DFT results

We ran SOGGA on the (001) NbNi4P2 surface (P4_2/mnm) (8.8 Å film) (remark: doubtful: it includes the strain energy of another functional's geometry) and found that its E_surf is 2.51 J/m2.
When Si substituting for C in Ti2C (I41/amd) (1 in 8) is calculated with DFT-HSE06, the D(E) averaged from about 0.4 eV below to about 0.4 eV above EF is 0.361 states/eV per atom.
When ordered ZnP0.5Sb0.25As1.25 (Cm) is calculated with PET-OMAD-S (machine-learned potential), the bulk modulus B0 is 64 GPa.
In experiments on bulk W0.2Mo0.8Se2 (alloy, P63/mmc), the smallest direct gap is 1.55 eV (single crystal, 300 K, A exciton transition energy, exciton binding not added, piezoreflectance). We ran HSE06+D3(BJ) on a 2D form of ordered W0.2Mo0.8Se2 (Cm) (2 layers) and found that its calculated smallest direct gap is 1.860 eV and its harmonic average of the effective mass of holes over crystal directions is 1.190 m0.
We ran DFT-HSE06 on the (100) surface of Ti2ZnAl3 (Cmmm) (5.8 Å film) and found that its work function Φ is 4.10 eV.
We ran DFT-HSE06 on a neutral Sn interstitial in Y5SnTe4 (I4/m) (30-atom cell) and found that its D(E) averaged from about 0.4 eV below to about 0.4 eV above EF is 0.333 states/eV per atom.
When the (010) CsZnAs surface (C2/m) (10.4 Å film) is calculated with LDA+U, the ionization energy is 3.57 eV.
We ran DFT-r2SCAN on the (001) Fe2CoPt3 surface (P2/m) (13.0 Å film) and found that its E_surf is 1.93 J/m2.
When the (001) Sr2CuP2O8 surface (C2/m) (12.6 Å film) is calculated with r²SCAN+D3(BJ)-ATM (remark: not the ground state), the net magnetization is 0.08 Bohr magnetons per atom.
We ran DFT-PBEsol on CdSnO3 (R3c) and found that its ΔHf is -1.48 eV/atom.
When a Zr-for-Al substitution (ZrAl) in zincblende AlN (1 in 27) is calculated with optB88-vdW (remark: doubtful), the M_tot per cell is 0.330 μB and the largest single-site spin moment (m_max) is 0.040 μB.
When a neutral Hg vacancy (site 1 of 2) in MgHgSe2 (P1) (32-atom cell) is calculated with DFT-PBEsol, the calculated widest DOS gap near the Fermi level EF is 0.755 eV and the calculated energy separation between the highest filled and lowest empty states is 0.755 eV.
We ran SevenNet-l3i5 (machine-learned potential) on a Li-for-Al substitution (LiAl) in H-phase Ti2AlN (1 in 8) and found that its substitution energy is 1.68 eV.
When a film with its surfaces parallel to the (001) planes of MnSi2 (about 15 Å thick, with Au for the outermost Si) is calculated with PBEsol+DMFT, the max. long-lived d moment (PM state) is 1.510 μB, the largest equal-time local magnetic moment of any d shell is 2.374 μB and the mass enhancement factor is 2.614.
We ran DFT-r2SCAN on the (110) Fr2Te3 surface (Cmc2_1) (13.9 Å film) and found that its calculated smallest direct gap is 1.061 eV.
When a (101) film of Ta3B2 (about 9 Å thick, with V for the outermost Ta) is calculated with HISS, the calculated energy gap is 0.00 eV.
When neutral interstitial Li (Li_i) in Li2MnF5 (C2/c) (32-atom cell) is calculated with AM05, the calculated energy separation between the highest filled and lowest empty states is 0.047 eV.
Measurements on MgGeP2 (sphalerite, F-43m) find a band gap of 2.0 eV. We ran DD-r²SCANH on MgGeP2 (I-42d) and found that its calculated widest DOS gap near the Fermi level EF is 2.330 eV and its calculated energy separation between the highest filled and lowest empty states is 2.330 eV.
We ran DFT-PBEsol on a neutral Bi vacancy (site 1 of 3) in Bi2S3 (P-1) (30-atom cell, Bi-rich) and found that its E_form is 2.77 eV.
We ran DFT-HSE06 on the (010) Ga4BNP4 surface (Cm) (5.4 Å film) and found that its ionization energy is 5.87 eV.
When an As-for-Se substitution (AsSe) (next to 1 Ge and 1 Si) in ordered Sn0.25Ge0.5Si0.25Se2 (P-4) (1 in 16) is calculated with WC (remark: doubtful), the calculated widest DOS gap near the Fermi level EF is 0.863 eV.
When neutral Xe in an interstitial position (Xe_i) in La5Pb3Se (P6_3/mcm) (36-atom cell, from the pure elements) is calculated with DFT-r2SCAN, the E_form is 4.50 eV.
We ran DFT-PBEsol on a C-for-B substitution (CB) in Co2NiB (C2) (1 in 8) and found that its D(E) averaged from about 0.4 eV below to about 0.4 eV above EF is 1.031 states/eV per atom, its spin polarisation of the electronic states near the Fermi level is -49.05 %, its M_tot per cell is 20.24 μB and its largest single-site spin moment (m_max) is 1.463 μB.
When Y4ScSe4 (I4/m) is calculated with DFT-HSE06 (remark: doubtful: it includes the strain energy of another functional's geometry), the ΔHf is -1.69 eV/atom.